{"compound": "tetragonal HfNiSi2", "space_group": "No. 129", "method": "PET-OMat-S (machine-learned potential)", "incompressibility [GPa]": 141}
{"compound": "orthorhombic VCr2C2", "space_group": "No. 36", "method": "PET-OMat-S (machine-learned potential)", "incompressibility [GPa]": 280}
{"compound": "HfZrPtSe6", "space_group": "Cm", "method": "rVV10", "incompressibility [GPa]": 36}
{"compound": "monoclinic Ba3In2Bi2Sb2", "space_group": "No. 8", "method": "MACE-MPA-0 (machine-learned potential)", "incompressibility [GPa]": 24}
{"compound": "tetragonal Ba2Sr2Au2O", "space_group": "No. 139", "method": "MACE-MPA-0 (machine-learned potential)", "incompressibility [GPa]": 29}
{"compound": "trigonal Co2In3", "space_group": "No. 164", "method": "GGA-PBEsol", "incompressibility [GPa]": 116}
{"compound": "triclinic Ru5PtAg4Cu4", "space_group": "No. 2", "method": "r²SCAN", "incompressibility [GPa]": 172}
{"compound": "orthorhombic BaAgPdZn2", "space_group": "No. 22", "method": "r²SCAN", "incompressibility [GPa]": 57}
{"compound": "orthorhombic Fe2Ni3Pt4", "space_group": "No. 42", "method": "PET-OMat-S (machine-learned potential)", "incompressibility [GPa]": 158}
{"compound": "trigonal CuRhF6", "space_group": "No. 163", "method": "SevenNet-l3i5+D3(BJ) (machine-learned potential)", "incompressibility [GPa]": 38}
{"compound": "trigonal NaLiZnTe2", "space_group": "No. 156", "method": "HSE", "incompressibility [GPa]": 26}
{"compound": "monoclinic La3In2Ga2", "space_group": "No. 12", "method": "PET-OMat-S (machine-learned potential)", "incompressibility [GPa]": 48}